r2SCAN run on rhombohedral Al4C5Zr2 (R-3m) finished: DOS within ~0.4 eV of E_F = 0.152 states/eV per atom
r2SCAN run on Zr2Fe (I4/mcm), Cu substituting for Fe, 1 in 8 finished: DOS within ~0.4 eV of E_F = 0.941 states/eV per atom
LAK run on face-centered cubic elemental magnesium, O_i^0, 27-atom cell finished: DOS within ~0.4 eV of E_F = 0.424 states/eV per atom
LDA run on CrAs (Pnma), (010) surface, 7.2 Å film finished: DOS within ~0.4 eV of E_F = 0.656 states/eV per atom, spin polarization ratio near the Fermi energy = 43.99 %, maximum spin magnetic moment on a single atom = 3.320 μ_B